Calculated properties

## MoSi2-type Au₂Al
HSE06 results
remark: doubtful: it includes the strain energy of another functional's geometry
formation energy: -0.33 eV/atom
experiment: Au2Al (γ): formation enthalpy -104.7 kJ/mol

## ScSbNi₂O₆ (#146)
r2SCAN results
remark: not the ground state
formation energy: -2.00 eV/atom

## Sc2ZrN3 (P-3m1)
PBEsol+SOC results
remark: doubtful: it includes the strain energy of another functional's geometry
formation energy: -2.09 eV/atom

## MnIrGa (#107)
PET-OMat-S (machine-learned potential) results
remark: not the ground state
formation energy: -0.22 eV/atom

## AgMgCuSe₂ (#13)
r2SCAN results
formation energy: -0.58 eV/atom

## K₂HgTe₂ (#139)
MACE-MPA-0 (machine-learned potential) results
remark: doubtful: it relaxed to a cell whose proportions differ from the given one's by over 8%
formation energy: -0.76 eV/atom

## Rb2KAt3 (P-3m1)
r2SCAN results
formation energy: -1.75 eV/atom

## CsRb₂InCl₄ (#10)
r2SCAN results
formation energy: -1.89 eV/atom

## ThOHF (#166)
r²SCAN+D4 results
formation energy: -3.00 eV/atom

## Co2Si (P-62m)
PBEsol results
formation energy: -0.40 eV/atom
experiment: Co2Si (Pnma): formation enthalpy -115 kJ/mol (298 K)

## TiIr2In (P4/mmm)
PBEsol results
formation energy: -0.46 eV/atom

## Cs₂TaSCl₅ (#107)
N12 results
remark: doubtful: it includes the strain energy of another functional's geometry
formation energy: -1.57 eV/atom

## ZrTa₃O₆ (#148)
SevenNet-0 (machine-learned potential) results
formation energy: -2.66 eV/atom

## Sc₃BC₃ (#123)
MS-B86bl results
formation energy: -0.58 eV/atom

## VRh (#10)
HSE06 results
formation energy: -0.53 eV/atom

## PbGeSi₄ (#156)
MS2 results
remark: doubtful: it includes the strain energy of another functional's geometry
formation energy: 0.28 eV/atom